First-principles data

Q: What does r²SCAN give for BaGe3Rh (space group I4mm) (r2SCAN structure)?
A: The ballistic conductance per unit area across the (001) plane is 0.402 ×10¹⁵ S/m², the ballistic conductance per unit area across the (100) plane is 0.343 ×10¹⁵ S/m², the ballistic conductance per unit area across the (110) plane is 0.335 ×10¹⁵ S/m², the ballistic conductance per unit area across the (101) plane is 0.370 ×10¹⁵ S/m² and the ballistic conductance per unit area across the (111) plane is 0.349 ×10¹⁵ S/m².

Task: estimate the r²SCAN with spin–orbit coupling result for HgPd5Se (space group P4/mmm) (r2SCAN structure).
Answer: ballistic conductance per unit area across the (001) plane 0.267 ×10¹⁵ S/m², ballistic conductance per unit area across the (100) plane 0.270 ×10¹⁵ S/m², ballistic conductance per unit area across the (110) plane 0.278 ×10¹⁵ S/m², ballistic conductance per unit area across the (101) plane 0.283 ×10¹⁵ S/m² and ballistic conductance per unit area across the (111) plane 0.278 ×10¹⁵ S/m²

Task: estimate the r²SCAN with spin–orbit coupling result for Ge2LaPd2 (space group I4/mmm) (r2SCAN structure).
Answer: ballistic conductance per unit area across the (001) plane 0.717 ×10¹⁵ S/m², ballistic conductance per unit area across the (100) plane 0.516 ×10¹⁵ S/m², ballistic conductance per unit area across the (110) plane 0.516 ×10¹⁵ S/m², ballistic conductance per unit area across the (101) plane 0.574 ×10¹⁵ S/m² and ballistic conductance per unit area across the (111) plane 0.545 ×10¹⁵ S/m²

Q: What does r²SCAN give for AuGaLi2 (space group F-43m) (r2SCAN structure)?
A: The ballistic conductance per unit area across the (001) plane is 0.849 ×10¹⁵ S/m², the ballistic conductance per unit area across the (110) plane is 0.825 ×10¹⁵ S/m² and the ballistic conductance per unit area across the (111) plane is 0.839 ×10¹⁵ S/m².

Task: estimate the GGA-PBEsol result for Ga7Pt3 (space group Im-3m) (r2SCAN structure).
Answer: ballistic conductance per unit area across the (001) plane 0.456 ×10¹⁵ S/m², ballistic conductance per unit area across the (110) plane 0.427 ×10¹⁵ S/m² and ballistic conductance per unit area across the (111) plane 0.431 ×10¹⁵ S/m²

Task: estimate the r²SCAN result for GeIrLa (space group I41md) (r2SCAN structure).
Answer: ballistic conductance per unit area across the (001) plane 0.168 ×10¹⁵ S/m², ballistic conductance per unit area across the (100) plane 0.217 ×10¹⁵ S/m², ballistic conductance per unit area across the (110) plane 0.216 ×10¹⁵ S/m², ballistic conductance per unit area across the (101) plane 0.221 ×10¹⁵ S/m² and ballistic conductance per unit area across the (111) plane 0.218 ×10¹⁵ S/m²

Task: estimate the HSE result for face-centered cubic elemental lithium (remark: not checked against measurements).
Answer: ballistic conductance per unit area across the (001) plane 0.753 ×10¹⁵ S/m², ballistic conductance per unit area across the (110) plane 0.796 ×10¹⁵ S/m², ballistic conductance per unit area across the (111) plane 0.780 ×10¹⁵ S/m² and orientation-averaged ballistic conductance per unit area 0.779 ×10¹⁵ S/m²

Q: What does GGA-PBEsol give for β-calcium digermanide (r2SCAN structure)?
A: The ballistic conductance per unit area across the (0001) plane is 0.0881 ×10¹⁵ S/m², the ballistic conductance per unit area across the (10-10) plane is 0.118 ×10¹⁵ S/m², the ballistic conductance per unit area across the (11-20) plane is 0.117 ×10¹⁵ S/m² and the ballistic conductance per unit area across the (10-11) plane is 0.118 ×10¹⁵ S/m².

Q: What does r²SCAN give for Hg2Na (space group P6/mmm) (r2SCAN structure) (remark: the lattice has imaginary phonons at 295 K in one or more functionals)?
A: The ballistic conductance per unit area across the (0001) plane is 0.673 ×10¹⁵ S/m², the ballistic conductance per unit area across the (10-10) plane is 0.513 ×10¹⁵ S/m², the ballistic conductance per unit area across the (11-20) plane is 0.512 ×10¹⁵ S/m² and the ballistic conductance per unit area across the (10-11) plane is 0.597 ×10¹⁵ S/m².

Task: estimate the r²SCAN with spin–orbit coupling result for niccolite (nickel monoarsenide) (r2SCAN structure) (remark: the lattice has imaginary phonons at 295 K in one or more functionals).
Answer: ballistic conductance per unit area across the (0001) plane 0.984 ×10¹⁵ S/m², ballistic conductance per unit area across the (10-10) plane 0.852 ×10¹⁵ S/m², ballistic conductance per unit area across the (11-20) plane 0.878 ×10¹⁵ S/m² and ballistic conductance per unit area across the (10-11) plane 0.872 ×10¹⁵ S/m²

Task: estimate the GGA-PBEsol result for ScOsB2 (space group Pnma) (r2SCAN structure, axes b < a < c).
Answer: ballistic conductance per unit area across the (111) plane 0.256 ×10¹⁵ S/m²

Q: What does GGA-PBEsol give for L12 Ag3Mg (space group Pm-3m) (remark: not checked against measurements)?
A: The ballistic conductance per unit area across the (001) plane is 0.837 ×10¹⁵ S/m², the ballistic conductance per unit area across the (110) plane is 0.902 ×10¹⁵ S/m², the ballistic conductance per unit area across the (111) plane is 0.882 ×10¹⁵ S/m² and the orientation-averaged ballistic conductance per unit area is 0.875 ×10¹⁵ S/m².

Task: estimate the GGA-PBEsol result for B2LuRu (space group Pnma) (r2SCAN structure, axes b < a < c).
Answer: ballistic conductance per unit area across the (111) plane 0.364 ×10¹⁵ S/m²

Task: estimate the r²SCAN result for Nb5O9Sr2 (space group P4/mmm) (r2SCAN structure).
Answer: ballistic conductance per unit area across the (001) plane 0.0797 ×10¹⁵ S/m², ballistic conductance per unit area across the (100) plane 0.318 ×10¹⁵ S/m², ballistic conductance per unit area across the (110) plane 0.294 ×10¹⁵ S/m², ballistic conductance per unit area across the (101) plane 0.301 ×10¹⁵ S/m² and ballistic conductance per unit area across the (111) plane 0.288 ×10¹⁵ S/m²

Task: estimate the GGA-PBEsol result for Au4Sc (space group I4/m) (r2SCAN structure).
Answer: ballistic conductance per unit area across the (001) plane 0.416 ×10¹⁵ S/m², ballistic conductance per unit area across the (100) plane 0.428 ×10¹⁵ S/m², ballistic conductance per unit area across the (110) plane 0.439 ×10¹⁵ S/m², ballistic conductance per unit area across the (101) plane 0.443 ×10¹⁵ S/m² and ballistic conductance per unit area across the (111) plane 0.452 ×10¹⁵ S/m²

Task: estimate the HSE result for L21 AlCu2Ti (remark: not checked against measurements).
Answer: ballistic conductance per unit area across the (001) plane 0.601 ×10¹⁵ S/m², ballistic conductance per unit area across the (110) plane 0.643 ×10¹⁵ S/m², ballistic conductance per unit area across the (111) plane 0.687 ×10¹⁵ S/m² and orientation-averaged ballistic conductance per unit area 0.651 ×10¹⁵ S/m²